First-principles data

Calculations on a Cl atom (in Cl4HOSi2; bonded to Si; one of 4 alike) of the adsorbed product of the step O-Si(SiCl3)Cl2* + H2O → O-Si(SiCl3)Cl(OH)* + HCl (earlier: Si2Cl6 binds at O-H and loses Cl as HCl; SiCl3 = trichlorosilyl) on α-cristobalite SiO2(101) surface with 4.9 single silanol groups per nm² (coverage = 0.61/nm2) with r2SCAN on r2SCAN+rVV10 geometries (remark: the product may have lower forms) yield an initial-state Bader charge of Cl (no core hole) of -0.73 e, a Bader charge on core-ionised Cl, counting the hole's positive charge of 0.04 e, a screening electrons gained by the adsorbate with the core hole (Bader count, which overstates charge transfer) of 0.08 and a spread of initial-state Cl 2p3/2 binding-energy shifts over like sites (maximum minus minimum) of 0.36 eV.
With HSE06 on r2SCAN geometries, we obtain for an O atom (bonded to 1 In, 1 Ga and 1 Zn; 2.83 Å from the defect) at an O vacancy (charge 0; the missing O was bonded to 1 Ga and 2 Zn; nearest metals Zn at 1.6 Å, Ga at 1.6 Å, Zn at 2.2 Å, Zn at 2.6 Å and Ga at 3.3 Å) in amorphous In-Ga-Zn-O (In:Ga:Zn = 1:3:6) (remark: such values missed their lab check; a learned potential made the glass) a ¹⁷O NMR quadrupolar coupling parameter C_Q of 4.64 MHz.
With r2SCAN, we obtain for an O vacancy near the interface of Al2O3 on cation-terminated In0.5Ga0.5As(001) (0.8 Å into the amorphous Al2O3 from interface 2, the lower cation-terminated (001) face of In0.5Ga0.5As against Al2O3, at a site bonded to 1 Al + 1 Ga + 1 In) (remark: one site in one model; includes a wider rearrangement of the stack; the same calculation in HSE06 missed its lab check) a defect effective U parameter centered on charge state 0 of 1.18 eV and a defect effective U parameter centered on charge state -1 of 0.02 eV.
Calculations on wurtzite Al0.67Sc0.33N with Be on 4.17% of the cation sites and O on 4.17% of the anion sites (zero external stress, single Al30Sc16Be2N46O2 SQS cell, concerted ferroelectric switching via layered hexagonal geometry) with LDA (remark: not checked against measurements) yield a ferroelectric switching barrier of 52.2 meV per formula unit, an energy difference between the reversed and initial states at fixed dopant positions of 2.2 meV per formula unit and a spontaneous polarisation along c, taken as half the switched charge of 106.5 μC/cm².
Calculations on an In atom (bonded to 6 O; 3.20 Å from the defect) at interstitial H (charge -1; as H on metal; nearest metals Zn at 1.8 Å, In at 1.9 Å, Ga at 2.7 Å, In at 3.2 Å and Ga at 3.2 Å) in amorphous In-Ga-Zn-O (In:Ga:Zn = 1:3:2) with r2SCAN (remark: not checked against measurements; a learned potential made the glass; usually not the lowest form at this charge; without the cell's charged background, about 0.2 eV higher per unit of positive charge; with the core hole its sign may differ) yield an initial-state In 1s binding energy relative to the average for indium in the defect-free film of 0.08 eV and an initial-state chemical shift of the In 1s XPS binding energy from the same atom's defect-free value of 0.23 eV.
Calculations on a Zn atom (bonded to 4 O; 2.71 Å from the defect) at an O vacancy (charge +2; the missing O was bonded to 2 In and 2 Zn; nearest metals Zn at 2.2 Å, In at 2.4 Å, In at 2.5 Å, Zn at 2.7 Å and Ga at 3.4 Å) in amorphous In-Ga-Zn-O (In:Ga:Zn = 3:1:1) with r2SCAN (remark: not checked against measurements; a learned potential made the glass; without the cell's charged background, about 0.2 eV higher per unit of positive charge; with the core hole its sign may differ) yield an initial-state Zn 1s binding energy relative to the average for zinc in the defect-free film of 0.47 eV and an initial-state chemical shift of the Zn 1s XPS binding energy from the same atom's defect-free value of 0.20 eV.
Calculations on Al_Hf in m-HfO2 (charge +1, spin 1, about C1 symmetry, nucleus: Hf with 7 O at 2.03 to 2.25 Å, 2.25 Å from the atom with the most spin) with HSE06 (remark: a lower, rearranged state exists; the isotropic part lacks core polarization) yield a smallest-magnitude principal value of the ¹⁷⁷Hf hyperfine tensor of -14.0 MHz, a principal component of A(¹⁷⁷Hf) with the second-largest magnitude of -15.0 MHz and a ¹⁷⁷Hf HFC principal value Aii (greatest in magnitude) of -16.1 MHz.
Calculations on the gas-phase dissociative electron attachment e⁻ + InCl2(Me-amd) → InCl(Me-amd)⁻ + Cl (Me-amd: N,N'-dimethylacetamidinato) with B2GP-PLYP-D3(BJ)//ωB97X-D3(BJ) (remark: not checked against measurements) yield a thermodynamic threshold (T = 0 K) of 1.77 eV.
With binary-encounter-Bethe (BEB) theory on Hartree-Fock orbitals with an ωB97M-V threshold, we obtain for gaseous AlCpH (name: (cyclopentadienyl)hydridoaluminium) (remark: not checked against measurements) an electron-impact ionization rate constant (Maxwellian EEDF, Te = 2 eV) of 1.5e-15 m³/s, an electron-impact ionization rate constant (Maxwellian EEDF, Te = 3 eV) of 7.1e-15 m³/s, an electron-impact ionization rate constant (Maxwellian EEDF, Te = 5 eV) of 3.1e-14 m³/s and an electron-impact ionization rate constant (Maxwellian EEDF, Te = 10 eV) of 1.2e-13 m³/s.
With CCSD(T)//ωB97X-D3(BJ), we obtain for the gas-phase reaction e + NH2Cl → NHCl + H⁺ + 2e (remark: not checked against measurements) a thermodynamic threshold (T = 0 K) of 17.48 eV.
Calculations on rock-salt-structured MgO with Mg-site Be substitution (1 in 16 f.u.) (coherent (001) layer, biaxial misfit strain um = -2%, Cm phase, pseudo-cubic axes ordered a ≤ b) with PBEsol on r2SCAN+rVV10 geometries (remark: not checked against measurements) yield an average Born effective charge of O along the a axis of -1.95 e, an average O Born charge Z* parallel to b of -1.95 e and a mean Born effective charge Z*cc of O of -1.97 e.
With r2SCAN molecular dynamics, we obtain for a PKA on the Si sublattice of Si3N4 (β-Si3N4 structure, PKA coordinated by 4 N, 182-atom supercell, 0 K, recoil direction [-0.23 -0.31 0.54 1], 41° from the direction to a bonded neighbor, impact parameter 0.8 Å with the N atom 3.8 Å ahead, single trajectory at a PKA energy of 56.3 eV) a displacement of the primary knock-on atom from its lattice site at 3.44 fs of 0.66 Å, a displacement of the primary knock-on atom from its lattice site at 5.21 fs of 0.97 Å, a displacement of the primary knock-on atom from its lattice site at 7.74 fs of 1.40 Å, a displacement of the primary knock-on atom from its lattice site at 11.11 fs of 1.92 Å, a displacement of the primary knock-on atom from its lattice site at 16.32 fs of 2.60 Å and a displacement of the primary knock-on atom from its lattice site at 25.23 fs of 3.08 Å.
Calculations on Hf0.5Zr0.5O2:Gd (Pca2₁, 6.25% cation-site substitution, 1.56% of O sites vacant for charge balance) (in-plane lattice fixed to the polar phase's (111) plane at -2% biaxial strain, most stable orientation of this phase, one Hf15Zr15Gd2O63 special quasirandom structure) with PBEsol (remark: not checked against measurements) yield a minimum pseudocubic lattice parameter of 5.031 Å, an intermediate pseudocubic lattice parameter of 5.060 Å and a length of the longest pseudocubic cell edge of 5.209 Å.
Calculations on an O atom (bonded to 3 In and 1 Zn; 3.81 Å from the defect) at interstitial H (charge +1; as a hydroxyl; nearest metals Zn at 2.2 Å, Ga at 2.5 Å, In at 2.7 Å, In at 2.7 Å and In at 2.7 Å) in amorphous In-Ga-Zn oxide (In:Ga:Zn = 5:1:3) with LAK on r2SCAN geometries (remark: such values missed their lab check; a learned potential made the glass; the structure isn't a minimum in HSE06) yield a ¹⁷O NMR quadrupolar coupling parameter C_Q of -1.34 MHz.
Calculations on the reaction HfCp(NMe2)3 → Hf(C5H5)(NMe2)2* + NMe2* (HfCp(NMe2)3 = (cyclopentadienyl)tris(dimethylamido)hafnium) at a full inhibitor layer of isopropanol (bound by iPrOH → C3H7O* + ½ H2; 3.8 per nm²) on bare (0001) face of ruthenium (10 Pa gas pressure, 1.57 nm² cell) with transition-state theory on optB88-vdW//r2SCAN+rVV10 (remark: not checked against measurements; from a constrained structure, not a true saddle; the final products' energy is unknown; the inhibitors move aside, over an unknown barrier; with estimated vibrations) yield a log10 of the net rate per site in s⁻¹ at 150 °C, ignoring competing reactions of -29.5, a log10 of the net rate per site in s⁻¹ at 250 °C, ignoring competing reactions of -25.2 and a log10 of the net rate per site in s⁻¹ at 350 °C, ignoring competing reactions of -22.2.
With PBE0-D3(BJ)//ωB97X-D3(BJ), we obtain for the gas-phase electron-impact dissociative ionization e + N2H4 → NH2⁺ + NH2 + 2e (parent molecule: hydrazine) a thermodynamic threshold (T = 0 K) of 13.80 eV.
Calculations on one Ir adatom on free-standing monolayer 1H-MoS2 with a 21.8° pentagon/heptagon tilt grain boundary (Mo-Mo bonded) (at its adsorption site) with r2SCAN+rVV10 (remark: the spin state depends on the k-mesh) yield a Hirshfeld spin population of Ir, N↑ − N↓ of 0.52 μB and a total magnetic moment of 3 μB.
With r2SCAN, we obtain for GaAs [F-43m] (under a constant hydrostatic pressure of 8 GPa, in tension along [111], other stresses relaxed, stress and strain counted from the hydrostatic state) a transverse strain perpendicular to the loading direction and to [1-10] at 1% tensile strain of -0.2 %, a transverse strain perpendicular to the loading direction and to [1-10] at 2.5% tensile strain of -0.6 %, a transverse strain perpendicular to the loading direction and to [1-10] at 5% tensile strain of -1.1 %, a transverse strain perpendicular to the loading direction and to [1-10] at 7.5% tensile strain of -1.5 %, a transverse strain perpendicular to the loading direction and to [1-10] at 10% tensile strain of -1.9 % and a transverse strain perpendicular to the loading direction and to [1-10] at 12.5% tensile strain of -2.2 %.
With one-shot HSE06 on r2SCAN+rVV10 orbitals and geometries, we obtain for a free-standing (100) film of 8 cation layers cut from tetragonal (P42/nmc) ZrO2 (indexed on a 3.6 × 3.6 × 5.2 Å cell, with 2 × (O replaced by 2 F) on each face per 37 Å² cell) (remark: not checked against measurements; the k-mesh can miss a band edge) an ionization energy averaged over both surfaces of 10.54 eV, an EA (average of both surfaces) of 4.57 eV and a computed band gap Eg (counting any surface states) of 5.97 eV.
With B3LYP-D4/C-PCM, we obtain for the fourth transition state in the aqueous cleavage of the Si-O bond of SiF3-OSiH3 (a cluster model of SiO2) by F⁻ (3 further explicit waters, etchant at 1 mol/L, associative path; at this point: Si-O breaks) a Si–O distance to the leaving group of 2.832 Å and a magnitude of the imaginary frequency ν‡ of 63 cm⁻¹.
Calculations on polar orthorhombic (Pca21) ZrO2 with Sr on 6.25% of the cation sites and compensating vacancies on 3.12% of the O sites ((001) film at +2% biaxial strain, one quasi-random Zr30Sr2O62 cell, single domain, axis 1 the long one and 3 along the polarization as counted from fluorite) with r2SCAN (remark: not checked against measurements) yield a d33,f (clamped film, out-of-plane) of -6.60 pm/V.
With ωB97M-V/SMD//B3LYP-D4, we obtain for the second transition state in the aqueous cleavage of the Si-Si bond of Si(OH)3-SiH3 (a cluster model of silicon) by HO2⁻ (keeping its O-O bond) (3 further explicit waters, etchant at 1 mol/L, associative path; at this point: Si-Si breaks) a Si-Si WBO (bond to leaving group) of 0.27, an IAO partial charge of the central Si of 1.84 e and a q_IAO(leaving Si) of -0.24 e.
With PBEsol, we obtain for wz-AlN with a cation-site Gd concentration of 8.33% ((0001) thin film under 0% biaxial strain, one quasirandom Al44Gd4N48 supercell) (remark: not checked against measurements) an a lattice parameter of 3.176 Å and a c-axis length of 5.039 Å.
With scalar-relativistic r2SCAN, we obtain for an isolated neutral As–Se atom pair (for the lowest state found, signed by the polarity of the selenium end) a dipole moment μ at an interatomic distance of 0.25 Å of -0.36 D, a dipole moment μ at an interatomic distance of 0.3 Å of 1.15 D, a dipole moment μ at an interatomic distance of 0.35 Å of 0.99 D, a dipole moment μ at an interatomic distance of 0.4 Å of 0.79 D, a dipole moment μ at an interatomic distance of 0.45 Å of 0.48 D and a dipole moment μ at an interatomic distance of 0.5 Å of 0.30 D.
With harmonic transition-state theory on rev-vdW-DF2, we obtain for AlH2F(ads) → AlHF(ads) + H(ads) on IrAl(110) with mixed Al/Ir termination (remark: this method missed its lab check on barriers) a log10 of the reaction probability per gas-surface collision at 300 °C of 0.0.
With transition-state theory on optB88-vdW//r2SCAN+rVV10, we obtain for tricarbonyl(trimethylenemethane)ruthenium adsorbed on a full inhibitor layer of aniline (bound by aniline + OH* → C6H6N* + H2O; 3.8 per nm²) on amorphous RuO2 film on Ru(0001) bearing 3.8 OH/nm² (model of the native oxide on Ru) (10 Pa gas pressure, 1.57 nm² cell) (remark: not checked against measurements; its electronic state is in doubt; one patch of a glass that a learned potential made; with estimated vibrations) a log10 θ_mol,eq (fractional, non-reactive) at 250 °C of -8.2.
Calculations on sulfur diffusion from below toward the Ir(111) surface (from the preferred subsurface site in the top 2.15 Å to the preferred adsorption site, at 1.7 S atoms per nm²) with RPBE on rescaled rev-vdW-DF2 geometries (remark: not checked against measurements; metastable, as a structure with a displaced host atom lies lower) yield an effective barrier for the overall process, ZPE not included of 0.03 eV.
With LAK on r2SCAN geometries, we obtain for an O atom (bonded to 2 In and 1 Ga; 3.17 Å from the defect) at an O vacancy holding one H (charge -1; as H on metal; the missing O was bonded to 1 In, 1 Ga and 1 Zn; nearest metals Zn at 1.6 Å, Ga at 2.1 Å, In at 2.7 Å, In at 3.6 Å and In at 3.7 Å) in amorphous InGaZnO4 with a low mass density of 5.24 g cm⁻³ (remark: such values missed their lab check; a learned potential made the glass; metals trap two of the electrons, and in HSE06 such forms are almost never as stable as charge +1; includes a lasting rearrangement of the glass) a ¹⁷O NMR quadrupolar coupling parameter C_Q of 4.32 MHz.
Calculations on Sb_Ti in tetragonal BaTiO3 [P4mm] (μi = μi(pure element) for every species) with HSE06 (remark: the perfect host is probably unstable at 0 K; a hybrid suits this metal reservoir poorly; not checked against measurements) yield a ΔHf (EF = E_VBM + Eg/2) of 5.02 eV, a q minimizing the formation energy E_f(q) at EF = Eg/2 above the VBM of 1 e, a formation energy (charge +1, Fermi level at VBM) of 3.34 eV, a formation energy (charge 0, Fermi level at VBM) of 6.48 eV and a formation energy (charge -1, Fermi level at VBM) of 9.76 eV.
With binary-encounter-Bethe (BEB) theory on Hartree-Fock orbitals with an ωB97M-V threshold, we obtain for gaseous TiF4(OMe2) (name: (dimethyl ether)tetrafluorotitanium) (remark: not checked against measurements; Hartree-Fock's electronic state may differ from DFT's) an electron-impact ionization rate constant (Maxwellian EEDF, Te = 2 eV) of 5.1e-17 m³/s, an electron-impact ionization rate constant (Maxwellian EEDF, Te = 3 eV) of 6.7e-16 m³/s, an electron-impact ionization rate constant (Maxwellian EEDF, Te = 5 eV) of 7e-15 m³/s and an electron-impact ionization rate constant (Maxwellian EEDF, Te = 10 eV) of 5.5e-14 m³/s.
With B2GP-PLYP-D3(BJ)//ωB97X-D3(BJ), we obtain for the gas-phase DEA reaction SiH2I2 + e⁻ → SiHI2⁻ + H (remark: not checked against measurements) a thermodynamic threshold (T = 0 K) of 0.88 eV.
With optB88-vdW//rev-vdW-DF2, we obtain for the formation of MoO2(NH)Br* and HBr* from MoO2(NH)Br2* and H* on the (001) facet of β-Mo2N terminated by both molybdenum and nitrogen (remark: this method puts whole depositions too far uphill; the program warned about an electronic state) a surface reaction energy ΔE, each adsorbate in its own cell of 0.82 eV.